Calculated properties

Ra2LaTaO6 (space group C2/m) by r²SCAN -> electrons per atom (filled shells, O 2p) 5.0, band centre from the valence band top (filled shells, O 2p) -1.48 eV
CaLaAg4 (space group Imm2) by r²SCAN -> electrons per atom (filled shells, La 5d) 2.4, band centre from the Fermi level (filled shells, La 5d) -2.12 eV, electrons per atom (filled shells, La 4f) 0.1, band centre from the Fermi level (filled shells, La 4f) -1.96 eV, electrons per atom (filled shells, Ag 4d) 9.8, band centre from the Fermi level (filled shells, Ag 4d) -5.09 eV
β-LaSc3(BO3)4 (space group R32) by r²SCAN -> electrons per atom (filled shells, La 5d) 1.1, band centre from the valence band top (filled shells, La 5d) -3.35 eV, electrons per atom (filled shells, La 4f) 0.2, band centre from the valence band top (filled shells, La 4f) -2.31 eV, electrons per atom (filled shells, Sc 3d) 1.1, band centre from the valence band top (filled shells, Sc 3d) -3.16 eV
YNiGa (space group Pnma) by r²SCAN -> electrons per atom (filled shells, Ga 4p) 2.5, band centre from the Fermi level (filled shells, Ga 4p) -2.34 eV
Ag8GaAl2 (space group C2/m) by r²SCAN -> electrons per atom (filled shells, Al 3p) 2.6, band centre from the Fermi level (filled shells, Al 3p) -3.71 eV
Cs3BiPa2O9 (space group P-3m1) by r²SCAN -> electrons per atom (filled shells, Cs 5p) 5.9, band centre from the valence band top (filled shells, Cs 5p) -5.85 eV, electrons per atom (filled shells, Bi 6s) 1.2, band centre from the valence band top (filled shells, Bi 6s) -8.55 eV, electrons per atom (filled shells, Bi 6p) 1.2, band centre from the valence band top (filled shells, Bi 6p) -3.68 eV
Sr4Nb2O9 (space group P63/m) by r²SCAN -> electrons per atom (filled shells, Nb 4d) 2.6, band centre from the valence band top (filled shells, Nb 4d) -3.07 eV, electrons per atom (filled shells, O 2p) 5.1, band centre from the valence band top (filled shells, O 2p) -1.62 eV
Y12Co6Zn (space group Im-3) by r²SCAN -> electrons per atom (filled shells, Y 4d) 2.1, band centre from the Fermi level (filled shells, Y 4d) -1.40 eV, electrons per atom (filled shells, Co 3d) 7.9, band centre from the Fermi level (filled shells, Co 3d) -1.78 eV, electrons per atom (filled shells, Zn 3d) 10, band centre from the Fermi level (filled shells, Zn 3d) -6.64 eV
NiRhAs6 (space group C2/m) by r²SCAN -> electrons per atom (filled shells, As 4p) 3.3, band centre from the Fermi level (filled shells, As 4p) -4.19 eV
Co4Ga3Ge (space group R3) by r²SCAN -> electrons per atom (filled shells, Ge 4s) 1.3, band centre from the Fermi level (filled shells, Ge 4s) -9.15 eV, electrons per atom (filled shells, Ge 4p) 2.9, band centre from the Fermi level (filled shells, Ge 4p) -4.34 eV
MgZrPt4Zn2 (space group P4/mmm) by r²SCAN -> electrons per atom (filled shells, Zr 4d) 3.1, band centre from the Fermi level (filled shells, Zr 4d) -3.55 eV, electrons per atom (filled shells, Pt 5d) 9.2, band centre from the Fermi level (filled shells, Pt 5d) -3.58 eV, electrons per atom (filled shells, Zn 3d) 10, band centre from the Fermi level (filled shells, Zn 3d) -7.48 eV
EuGa3(BO3)4 (space group C2) by r²SCAN -> electrons per atom (filled shells, Eu 5d) 1.0, band centre from the valence band top (filled shells, Eu 5d) -3.29 eV, electrons per atom (filled shells, Eu 4f) 6.2, band centre from the valence band top (filled shells, Eu 4f) -1.07 eV, electrons per atom (filled shells, Ga 4s) 0.5, band centre from the valence band top (filled shells, Ga 4s) -6.77 eV
ThRuH3 (space group Cmcm) by r²SCAN -> electrons per atom (filled shells, Th 6d) 2.5, band centre from the Fermi level (filled shells, Th 6d) -4.05 eV, electrons per atom (filled shells, Th 5f) 0.6, band centre from the Fermi level (filled shells, Th 5f) -2.71 eV, electrons per atom (filled shells, Ru 4d) 7.3, band centre from the Fermi level (filled shells, Ru 4d) -2.62 eV
C12H16AgBF4N4O2 (space group P-4) by r²SCAN+rVV10 -> electrons per atom (filled shells, F 2p) 5.6, band centre from the valence band top (filled shells, F 2p) -3.84 eV
Ti3WC4 (space group R-3m) by r²SCAN -> electrons per atom (filled shells, Ti 3d) 2.7, band centre from the Fermi level (filled shells, Ti 3d) -3.73 eV, electrons per atom (filled shells, W 5d) 4.6, electrons per atom (filled shells, C 2p) 3.4, band centre from the Fermi level (filled shells, C 2p) -4.04 eV
olivine Tm2ZnS4 by r²SCAN -> electrons per atom (filled shells, Tm 5d) 1.7, electrons per atom (filled shells, Zn 3d) 10, band centre from the valence band top (filled shells, Zn 3d) -5.98 eV, electrons per atom (filled shells, S 3p) 4.9, band centre from the valence band top (filled shells, S 3p) -1.93 eV
Ag3InTiTe4 (space group P-43m) by r²SCAN+rVV10 -> electrons per atom (filled shells, Ag 4d) 9.9, band centre from the valence band top (filled shells, Ag 4d) -3.96 eV, electrons per atom (filled shells, In 5s) 1.8, band centre from the valence band top (filled shells, In 5s) -3.33 eV, electrons per atom (filled shells, In 5p) 1.2, electrons per atom (filled shells, Ti 3d) 2.9
CaYPt2Ga2 (space group P-3m1) by r²SCAN -> electrons per atom (filled shells, Y 4d) 2.0, band centre from the Fermi level (filled shells, Y 4d) -2.98 eV, electrons per atom (filled shells, Pt 5d) 9.1, band centre from the Fermi level (filled shells, Pt 5d) -3.37 eV, electrons per atom (filled shells, Ga 4s) 1.3, band centre from the Fermi level (filled shells, Ga 4s) -6.58 eV
Ti2Ru5GaB2 (space group P4/mbm) by r²SCAN -> electrons per atom (filled shells, Ti 3d) 2.7, band centre from the Fermi level (filled shells, Ti 3d) -2.02 eV, electrons per atom (filled shells, Ru 4d) 7.3, band centre from the Fermi level (filled shells, Ru 4d) -2.66 eV, electrons per atom (filled shells, Ga 4s) 1.0, band centre from the Fermi level (filled shells, Ga 4s) -7.31 eV
bcc Cu by r²SCAN -> electrons per atom (filled shells, Cu 3d) 9.8, band centre from the Fermi level (filled shells, Cu 3d) -3.00 eV
C11H14CuN4O7 (space group P-1) by r²SCAN+rVV10 -> electrons per atom (filled shells, Cu 3d) 9.3, band centre from the valence band top (filled shells, Cu 3d) -2.14 eV, electrons per atom (filled shells, C 2p) 2.5, band centre from the valence band top (filled shells, C 2p) -5.56 eV, electrons per atom (filled shells, O 2p) 4.9, band centre from the valence band top (filled shells, O 2p) -3.61 eV
HfNb5 (space group Cmmm) by r²SCAN -> electrons per atom (filled shells, Hf 5d) 2.9, band centre from the Fermi level (filled shells, Hf 5d) -1.58 eV, electrons per atom (filled shells, Nb 4d) 4.3, band centre from the Fermi level (filled shells, Nb 4d) -1.64 eV
4H-BaCrO3 by r²SCAN+U -> electrons per atom (filled shells, Ba 5p) 5.9, band centre from the Fermi level (filled shells, Ba 5p) -11.28 eV, electrons per atom (filled shells, Cr 3d) 4.0, band centre from the Fermi level (filled shells, Cr 3d) -3.39 eV, electrons per atom (filled shells, O 2p) 5.0, band centre from the Fermi level (filled shells, O 2p) -3.17 eV
Sr3Pd4In2 (space group C2/m) by r²SCAN -> electrons per atom (filled shells, Pd 4d) 9.5, band centre from the Fermi level (filled shells, Pd 4d) -2.84 eV, electrons per atom (filled shells, In 5s) 1.4, band centre from the Fermi level (filled shells, In 5s) -5.72 eV, electrons per atom (filled shells, In 5p) 2.4, band centre from the Fermi level (filled shells, In 5p) -2.31 eV